Simulation summary

Crystal & Case & Method & Remark & Result \\
\hline
gaseous NbH⁻ & quartet, anion of: niobium monohydride & PBE0-D3(BJ)//ωB97X-D3(BJ) & a ground state's spin is unsure & electronic energy of the sextet state with respect to the quartet state -0.17 eV \\
gaseous CoOCl2 & name: dichlorooxocobalt & ωB97M-V//ωB97X-D3(BJ) & - & electronic energy of the sextet state with respect to the quartet state 0.29 eV \\
gaseous Mo(CO)⁻ & quartet, anion of: carbonylmolybdenum & r2SCAN-D4//ωB97X-D3(BJ) & a ground state's spin is unsure & electronic energy of the sextet state with respect to the quartet state 0.05 eV; change in electronic energy from quartet to doublet 0.23 eV \\
gaseous RuBr2⁺ & quartet, cation of: ruthenium dibromide & PBE0-D3(BJ)//ωB97X-D3(BJ) & a ground state's spin is unsure & electronic energy of the sextet state with respect to the quartet state 0.00 eV \\
gaseous CoO(OH)2 & name: dihydroxooxocobalt & ωB97M-V//ωB97X-D3(BJ) & - & electronic energy of the sextet state with respect to the quartet state 0.40 eV \\
gaseous W(NMe2) & name: (dimethylamido)tungsten & r2SCAN-D4//ωB97X-D3(BJ) & - & electronic energy of the sextet state with respect to the quartet state 0.04 eV \\
gaseous WFCl⁻ & quartet, anion of: chlorofluorotungsten & ωB97M-V//ωB97X-D3(BJ) & a ground state's spin is unsure & electronic energy of the sextet state with respect to the quartet state 0.51 eV \\
gaseous FeCp(OH)⁺ & quartet, cation of: (cyclopentadienyl)(hydroxo)iron & ωB97M-V//ωB97X-D3(BJ) & a ground state's spin is unsure; spin-contaminated & electronic energy of the sextet state with respect to the quartet state 0.15 eV; change in electronic energy from quartet to doublet 0.16 eV \\
gaseous Nb(SH)⁻ & quartet, anion of: (sulfanyl)niobium & B2GP-PLYP-D3(BJ)//ωB97X-D3(BJ) & a ground state's spin is unsure; spin-contaminated & electronic energy of the sextet state with respect to the quartet state 0.11 eV \\
gaseous MnH(CO)4⁺ & quartet, cation of: tetracarbonylhydridomanganese & PBE0-D3(BJ)//ωB97X-D3(BJ) & a ground state's spin is unsure & electronic energy of the sextet state with respect to the quartet state 0.46 eV; change in electronic energy from quartet to doublet 0.14 eV \\
gaseous OsF & name: osmium monofluoride & r2SCAN-D4//ωB97X-D3(BJ) & - & electronic energy of the sextet state with respect to the quartet state 0.18 eV \\
gaseous RuCl2⁺ & quartet, cation of: ruthenium dichloride & B2GP-PLYP-D3(BJ)//ωB97X-D3(BJ) & - & electronic energy of the sextet state with respect to the quartet state 0.09 eV \\
gaseous OsS⁻ & quartet, anion of: osmium monosulfide & r2SCAN-D4//ωB97X-D3(BJ) & - & electronic energy of the sextet state with respect to the quartet state 0.66 eV \\
gaseous NbF⁻ & quartet, anion of: niobium monofluoride & ωB97M-V//ωB97X-D3(BJ) & a ground state's spin is unsure & electronic energy of the sextet state with respect to the quartet state 0.30 eV \\
gaseous Fe(acac)2⁻ & quartet, anion of: bis(acetylacetonato)iron & PBE0-D3(BJ)//ωB97X-D3(BJ) & - & electronic energy of the sextet state with respect to the quartet state 0.17 eV \\
gaseous RuClBr2 & name: dibromochlororuthenium & r2SCAN-D4//ωB97X-D3(BJ) & - & electronic energy of the sextet state with respect to the quartet state 0.27 eV; change in electronic energy from quartet to doublet 0.55 eV \\